| compound | symmetry | case | functional | remark | result | measured |
|---|---|---|---|---|---|---|
| ordered Mg0.75Cd0.25 | - | (0001) slab, ~10 Å thick, outermost Cd replaced by Au | PBE | - | mean nearest-neighbour (NN) spacing 2.971 Å; vertical distance between the top and bottom atoms 7.691 Å; substituent–host NN distance in the slab 2.824 Å | - |
| NbSe2 (niobium diselenide) | P63/mmc, #194 | - | vdW-DF-cx | - | calculated band gap 0.00 eV | band gap 0 eV (a metal, no gap) |
| PdNiAl3 | P3m1 | - | LDA | - | near-Fermi-level density of states (DOS, window half-width ≈ 0.4 eV) 0.259 states/eV per atom | - |
| GeBi2S2Te2 | - | Se_S defect (6-fold site) in a sheet, substituted fraction x = 1/8 | revTPSS | doubtful | electron affinity 5.12 eV | - |
| InGaAlP3(0 1 0) surface | Cm, #8 | t_film = 6.0 Å | LAK | doubtful: it includes the strain energy of another functional's geometry | surface energy γ 0.94 J/m² | - |
| Bi3Se4 | R-3m, #166 | freestanding sheet, 2-layer slab | LDA | - | near-Fermi-level density of states (DOS, window half-width ≈ 0.2 eV) 0.360 states/eV per atom | - |
| NiAl (nickel monoaluminide) | - | (110) slab, ~8 Å thick, outermost Al replaced by Mn | PBEsol | - | near-Fermi-level density of states (DOS, window half-width ≈ 0.2 eV) 0.628 states/eV per atom; spin polarization near the Fermi level -15.84 %; maximum spin magnetic moment on a single atom 3.619 μB | - |
| ordered Hf0.5Ti0.5Si(0 1 0) surface | P21/m, #11 | t_film = 3.7 Å | WC | doubtful: it includes the strain energy of another functional's geometry | surface energy γ 2.11 J/m² | - |
| CrN (chromium nitride) | I4/mmm, #139 | V_Cr (q = 0) defect, 32-atom host supercell | PBE | - | total spin moment ms of the cell 2.409 μB; maximum spin magnetic moment on a single atom 1.949 μB | - |
| W3MoS5Te3 | Pm | - | rev-vdW-DF2 | - | mean separation ⟨d⟩ between tellurium and its 3 closest neighbors 2.731 Å | - |
| CdSnO3 (cadmium metastannate) | C2/m, #12 | - | SevenNet-0 (machine-learned potential) | - | E_f -1.39 eV/atom | - |
| ordered ZrSe0.5Te1.5 | P3m1, #156 | - | PBE+D3(BJ) | - | a 3.832 Å; c-axis lattice parameter 12.90 Å | - |